Calculated properties

LDA on r2SCAN+rVV10 geometries gives a free-standing (112) film of 8 cation layers cut from tetragonal (P42/nmc) HfO2 (indexed on a 3.6 × 3.6 × 5.2 Å cell, with 3 HCl taken up on each face per 36 Å² cell) (remark: not checked against measurements; it may have no barrier to the lower form; sensitive to the arrangement of H; only metastable) an abs(E_vac(top face) − E_vac(bottom face)) of 0.00 eV. HSE06 on r2SCAN+rVV10 geometries gives an unsupported 8-cation-layer ZrO₂ (1̄01) slab cleaved from the monoclinic P21/c phase (3 × (O → NH) per face per cell, cell area 35 Å²) (remark: not checked against measurements; sensitive to the arrangement of H) an abs(E_vac(top face) − E_vac(bottom face)) of 0.01 eV and an ionisation potential shift relative to the clean slab (measured from the bulk valence band maximum, averaged over the two faces) of -1.23 eV. PBEsol on r2SCAN+rVV10 geometries predicts that a free-standing (001) film of 6 cation layers cut from non-polar orthorhombic (Pbcn) Hf0.5Zr0.5O2 (indexed on a 5.0 × 5.7 × 5.2 Å cell, Hf and Zr in alternate planes, with 1 H2O taken up on each face per 28 Å² cell) (remark: not checked against measurements; sensitive to the arrangement of H) has an abs(E_vac(top face) − E_vac(bottom face)) of 0.00 eV. HSE06 on r2SCAN+rVV10 geometries predicts that a substrate-free brookite-type TiO₂ film ((100) orientation, 6 cation layers) (1 adsorbed NH₃ per face per 28 Å² surface unit cell, indices based on a 9.2 × 5.4 × 5.1 Å unit cell) (remark: not checked against measurements; sensitive to the arrangement of H) has an abs(E_vac(top face) − E_vac(bottom face)) of 0.00 eV and an ionisation potential shift relative to the clean slab (measured from the bulk valence band maximum, averaged over the two faces) of -1.92 eV.